{"compound": "InAlP2", "space_group": "Pm", "system": "C substituting for P (site 1 of 6), 1 in 12", "method": "r²SCAN", "energy of substitution [eV]": 3.22}
{"compound": "LaYCrN₄", "space_group": "P2₁/m", "method": "PBEsol", "cell volume per atom [A^3/atom]": 14.0}
{"compound": "La4Pd2Ag5", "space_group": "P2/m", "system": "(100) surface, 14.8 Å film", "method": "HISS", "work function φ [eV]": 3.49}
{"compound": "NbRu₂Li", "space_group": "Fm3̄m", "method": "PET-MAD-S 1.6 (machine-learned potential)", "cell volume per atom [A^3/atom]": 14.1}
{"compound": "ScHfN", "space_group": "P3m1", "system": "(112̄0) slab, 8.0-Å-thick slab", "method": "PBEsol", "near-Fermi-level density of states (DOS, window half-width ≈ 0.2 eV) [states/eV per atom]": 0.818}
{"compound": "Ba2CuSi2O7", "space_group": "P-421m", "method": "r2SCAN-L", "remark": "doubtful: it includes the strain energy of another functional's geometry", "ΔEf [eV per atom]": -2.70}
{"compound": "AuCu3-type uranium trialuminide", "system": "Sn at the Al position, on 1 of 24 sublattice sites", "method": "r²SCAN", "remark": "not the ground state; doubtful: it includes the strain energy of another functional's geometry", "energy of substitution [eV]": -0.05}
{"compound": "Ti₃FeRh₂", "space_group": "P4/mmm", "system": "(110) slab, 8.2-Å-thick slab", "method": "PBEsol", "near-Fermi-level density of states (DOS, window half-width ≈ 0.2 eV) [states/eV per atom]": 0.890}
{"compound": "SnGeS₂Se₂", "space_group": "P3m1", "system": "P at the Se position (next to 3 Ge), on 1 of 8 sublattice sites", "method": "AK13", "theoretical largest gap near EF [eV]": 0.637, "theoretical E_gap (HOMO-LUMO) [eV]": 0.637}
{"compound": "Ba2ZrTaO6", "space_group": "Fm-3m", "method": "MACE-MPA-0 (machine-learned potential)", "bulk modulus B0 [GPa]": 147}
{"compound": "CoPt₄", "system": "film with its surfaces parallel to the (101̄1) planes, approximately 7 Å thick, {733} in cubic notation, with palladium replacing the outermost platinum", "method": "HSE06", "theoretical Eg [eV]": 0.00}
{"compound": "Mg₂Cd₄ZnSe₇", "space_group": "R3m", "system": "neutral Mg-site vacancy (site 1 of 2), 42 atoms per supercell", "method": "r²SCAN", "average displacement of first-nearest-neighbor atoms away from the defect site [Å]": -0.062, "largest atomic shift in the host crystal [Å]": 0.254}
{"compound": "vacancy-ordered double perovskite rubidium hexachloroplatinate(IV)", "system": "Cs at the Rb position, on 1 of 8 sublattice sites", "method": "GW (G0W0@r2SCAN)", "theoretical largest gap near EF [eV]": 4.419, "theoretical E_gap (HOMO-LUMO) [eV]": 4.419}
{"compound": "potassium bismuth sulfide (KBiS₂)", "space_group": "P3̄m1", "system": "(101̄0) slab, 10.5-Å-thick slab", "method": "MS1", "remark": "doubtful: it includes the strain energy of another functional's geometry", "E_surf [J/m^2]": 0.30}
{"compound": "TiNbWAl₅", "space_group": "P4/mmm", "system": "Re at the W position, on 1 of 4 sublattice sites", "method": "rev-vdW-DF2", "near-Fermi-level density of states (DOS, window half-width ≈ 0.4 eV) [states/eV per atom]": 0.613}
{"compound": "Hf2Co6B", "system": "(111) film, about 9 Å thick (on the ordered crystal's own axes), with Ni for the outermost Co", "method": "PBEsol", "near-Fermi-level density of states (DOS, window half-width ≈ 0.2 eV) [states/eV per atom]": 0.619, "spin polarisation of the electronic states near the Fermi level [%]": -34.28, "highest spin moment of any atom [μB]": 0.307}